First-principles data

Task: estimate the r2SCAN-L result for Ni3Rh5 [I-4m2, No. 119] (cell parameters taken from Co5Ni3).
Answer: density of states within about 0.2 eV of the Fermi energy 1.568 states/eV per atom

Q: What does r²SCAN give for triuranium silicide [I4/mcm, No. 140] (+2.4% (100) biaxial strain, out-of-plane dimension fixed)?
A: The density of states within about 0.2 eV of the Fermi energy is 1.972 states/eV per atom, the total energy per atom referenced to zero strain is 23.36 meV atom⁻¹ and the average of the two in-plane principal stresses (tension taken as positive) is 7.695 GPa.

Q: What does HSE06+D3(BJ) give for TaS2 [R-3m] (-3% uniaxial strain along [11-20])?
A: The density of states within about 0.2 eV of the Fermi energy is 0.376 states/eV per atom and the Fermi velocity averaged over the Fermi surface is 7.053 10⁵ m/s.

Task: estimate the r²SCAN result for HgAsP [C2, No. 5] (uniaxial [010] strain of -3.6%).
Answer: density of states within about 0.2 eV of the Fermi energy 0.192 states/eV per atom

Task: estimate the GGA-PBEsol result for Pb3SeTe2 [Cmmm, No. 65] (pressurized to 6 GPa).
Answer: density of states within about 0.2 eV of the Fermi energy 0.544 states/eV per atom

Task: estimate the GGA-PBEsol result for AgLi2Sb [Amm2, No. 38] (cell parameters taken from In2AgSb).
Answer: density of states within about 0.2 eV of the Fermi energy 0.330 states/eV per atom and Fermi velocity averaged over the Fermi surface 4.494 10⁵ m/s

Q: What does TM give for titanium(II) selenide [Pnma, No. 62]?
A: The density of states within about 0.2 eV of the Fermi energy is 0.563 states/eV per atom.

Q: What does GGA-PBEsol give for Mn3SrO4 [P4/mmm, No. 123] (cell parameters taken from SrCu3O4)?
A: The density of states within about 0.2 eV of the Fermi energy is 0.434 states/eV per atom and the largest atomic spin magnetic moment is 3.214 μ_B.

Q: What does HLE17 give for moly disulfide [P4_2/mnm, No. 136]?
A: The density of states within about 0.2 eV of the Fermi energy is 0.723 states/eV per atom.

Task: estimate the GGA-PBEsol result for AlNb2MoC3 [R3m, No. 160].
Answer: density of states within about 0.2 eV of the Fermi energy 0.334 states/eV per atom

Q: What does LDA give for Co3Hf3GeSi2 [P-6, No. 174]?
A: The density of states within about 0.2 eV of the Fermi energy is 0.676 states/eV per atom.

Task: estimate the WC result for LuB2C2 [P4/mbm] (+1.5% shear strain between [110] and [001]).
Answer: density of states within about 0.2 eV of the Fermi energy 0.160 states/eV per atom

Q: What does WC give for ZrCo2Si2 [I4/mmm, No. 139] (biaxially strained by +3% in the (100) plane)?
A: The density of states within about 0.2 eV of the Fermi energy is 0.534 states/eV per atom.

Q: What does HSEsol give for MoRuCoAl [Pmmm]?
A: The density of states within about 0.2 eV of the Fermi energy is 0.252 states/eV per atom, the spin polarization near the Fermi level is 45.40 % and the largest atomic spin magnetic moment is 1.750 μ_B.

Q: What does v2-sregTM give for PbCr [P2_13, No. 198] (remark: not the ground state)?
A: The density of states within about 0.2 eV of the Fermi energy is 0.908 states/eV per atom, the spin polarization near the Fermi level is -22.84 % and the largest atomic spin magnetic moment is 3.461 μ_B.

Q: What does GFN1-xTB (tight binding) give for a two-dimensional structure of LiC12?
A: The density of states within about 0.2 eV of the Fermi energy is 0.116 states/eV per atom.

Task: estimate the AM05 result for Cu2Pt2Co [P-3m1, No. 164].
Answer: density of states within about 0.2 eV of the Fermi energy 0.806 states/eV per atom, spin polarization near the Fermi level -54.24 % and largest atomic spin magnetic moment 1.850 μ_B

Task: estimate the HSEsol result for CdIn6Sr2 [P-3m1, No. 164].
Answer: density of states within about 0.2 eV of the Fermi energy 0.382 states/eV per atom

Q: What does GGA-PBEsol give for Au2SnSb2 [R-3m] (+3% biaxial strain in the (0001) plane, other dimensions held)?
A: The density of states within about 0.2 eV of the Fermi energy is 0.529 states/eV per atom, the total energy per atom referenced to zero strain is 22.35 meV atom⁻¹ and the average of the two in-plane principal stresses (tension taken as positive) is 4.707 GPa.

Q: What does GGA-PBEsol give for Y4SnPTe2 [P2/m]?
A: The density of states within about 0.2 eV of the Fermi energy is 0.332 states/eV per atom.

Q: What does r²SCAN give for Ni4Ta3 [I4/mmm, No. 139] (biaxially strained by -1.6% in the (110) plane)?
A: The density of states within about 0.2 eV of the Fermi energy is 0.462 states/eV per atom, the total energy per atom referenced to zero strain is 10.12 meV atom⁻¹ and the average of the two in-plane principal stresses (tension taken as positive) is -7.716 GPa.

Task: estimate the MS-B86bl result for SnMgSTe [Amm2, No. 38].
Answer: density of states within about 0.2 eV of the Fermi energy 0.020 states/eV per atom

Task: estimate the LDA result for LaCaN [P4/nmm, No. 129] (cell parameters taken from BaLaN).
Answer: density of states within about 0.2 eV of the Fermi energy 0.543 states/eV per atom

Task: estimate the rev-vdW-DF2 result for W2VS3Se3 [Cm] (-3% biaxial strain in the (100) plane).
Answer: density of states within about 0.2 eV of the Fermi energy 0.420 states/eV per atom, total energy per atom referenced to zero strain 16.13 meV atom⁻¹ and average of the two in-plane principal stresses (tension taken as positive) -4.651 GPa

Q: What does optB88-vdW give for Ta2ZrC3 [I4/mmm, No. 139] (ε = +2.4% along [100], all other strain components zero)?
A: The density of states within about 0.2 eV of the Fermi energy is 0.311 states/eV per atom.

Q: What does LDA give for AlIn3P4 [R-3m, No. 166] (remark: doubtful)?
A: The density of states within about 0.2 eV of the Fermi energy is 0.495 states/eV per atom.

Q: What does BEEF-vdW give for Nb5As [Cmmm]?
A: The density of states within about 0.2 eV of the Fermi energy is 0.816 states/eV per atom.

Q: What does GGA-PBEsol give for RhBa4P [C2/m, No. 12] (biaxially strained by +1.6% in the (001) plane)?
A: The density of states within about 0.2 eV of the Fermi energy is 0.741 states/eV per atom, the total energy per atom referenced to zero strain is 1.221 meV atom⁻¹ and the average of the two in-plane principal stresses (tension taken as positive) is 0.306 GPa.

Task: estimate the WC result for Cd2Pd5Cu [I4/mmm, No. 139].
Answer: density of states within about 0.2 eV of the Fermi energy 0.622 states/eV per atom

Task: estimate the SCAN+rVV10 result for ZnMg2Sb2 [P3m1, No. 156].
Answer: density of states within about 0.2 eV of the Fermi energy 0.076 states/eV per atom

Task: estimate the MS2 result for Co4Ga3Sn [P4/mmm] (+0.75% uniaxial strain along [100]).
Answer: density of states within about 0.2 eV of the Fermi energy 0.497 states/eV per atom

Task: estimate the WC result for MoTiN2 [P-3m1, No. 164].
Answer: density of states within about 0.2 eV of the Fermi energy 0.319 states/eV per atom